crystal	system	method	remark	Ru 3d binding energy relative to gas-phase RuO4 (solid referenced to the Fermi level, gas to the vacuum level) [eV]	Ru 3d BE shift vs. the electrode-interior average [eV]
pair of Ru(0001) electrodes separated by amorphous Al2O3	Ru atom (bonded to 9 Ru at 2.54 to 2.78 Å and 2 Al at 2.61 to 3.08 Å; in the electrode's outer plane) in a stack	r2SCAN ΔSCF	atoms' shifts narrowly missed their lab check; one small model of the interface; the stack has a lower, rebuilt form	-15.57	-0.43